Calculated properties

r2SCAN+rVV10 run on (2,4-dimethylpentadienyl)(ethylcyclopentadienyl)ruthenium adsorbed on amorphous SiO2 with 4.1 Si-CH3 per nm², coverage 0.69 per nm², intact (remark: one small patch, and a learned potential made the glass) finished: deformation energy of the substrate = 0.03 eV, adsorbate strain energy (distortion/interaction analysis) = 0.02 eV, interaction energy of the strained adsorbate and surface in the distortion/interaction analysis = -0.72 eV, nonlocal dispersion contribution to the adsorption energy = -0.54 eV
r2SCAN+rVV10 run on adsorption system of ZrCl4 on hydroxylated HfO2(-111) (monoclinic phase), 2.3 terminal and 2.3 bridging OH nm^-2, coverage 0.76 per nm², intact (remark: at best metastable, as a reacted form is lower in r2SCAN+rVV10; a bond of the surface opens) finished: deformation energy of the substrate = 2.44 eV, adsorbate strain energy (distortion/interaction analysis) = 2.81 eV, interaction energy of the strained adsorbate and surface in the distortion/interaction analysis = -8.28 eV, nonlocal dispersion contribution to the adsorption energy = -0.72 eV, ΔE_ZPE on adsorption = 0.04 eV, ω_max of the adsorbate (harmonic) = 392 cm⁻¹
r2SCAN+rVV10 run on atomic H adsorbed on bare TiN(111), ending in Ti, coverage 1.08 per nm² (remark: the slab's magnetism is unchecked; the slab's magnetism is probably much exaggerated) finished: deformation energy of the substrate = 0.01 eV, interaction energy of the strained adsorbate and surface in the distortion/interaction analysis = -3.71 eV, nonlocal dispersion contribution to the adsorption energy = -0.03 eV, ΔE_ZPE on adsorption = 0.19 eV, ω_max of the adsorbate (harmonic) = 1064 cm⁻¹